{"compound": "aqueous conversion of [Ca(HPO4)(H2O)7] (dodecahedral, singlet, ligand bound by 1 phosphoryl O, protonated at phosphoryl O) to [Ca(HPO4)(H2O)5] (octahedral, singlet, ligand bound by 1 phosphoryl O, protonated at phosphoryl O)", "system": "balanced by liquid water; ligand, in any protonation state: phosphate", "method": "PBE0-D3(BJ)/SMD//B3LYP-D4 with no outer waters", "remark": "not checked against measurements", "standard free energy change ΔG° at 25 °C [kJ/mol]": -10.2}
{"compound": "the aqueous conversion of [TeCl5]⁻ (distorted square pyramidal, singlet) to [TeCl5(H2O)]⁻ (octahedral, singlet)", "system": "balanced by liquid water", "method": "ωB97M-V/SMD//B3LYP-D4 with no outer waters", "remark": "not checked against measurements", "standard free energy change ΔG° at 25 °C [kJ/mol]": 14.0}
{"compound": "the aqueous conversion of [RuF(OH)4(H2O)]²⁻ (octahedral, doublet) to [RuF(OH)4]²⁻ (square pyramidal, quartet)", "system": "balanced by liquid water", "method": "r2SCAN-D4/SMD//B3LYP-D4 with no outer waters", "remark": "not checked against measurements", "standard free energy change ΔG° at 25 °C [kJ/mol]": 16.4}
{"compound": "the aqueous conversion of [Te(OH)3(H2O)2]⁺ (distorted square pyramidal, singlet) to [Te(OH)3(H2O)]⁺ (seesaw, singlet)", "system": "balanced by liquid water", "method": "ωB97M-V/SMD//B3LYP-D4 with no outer waters", "remark": "not checked against measurements", "standard free energy change ΔG° at 25 °C [kJ/mol]": -1.9}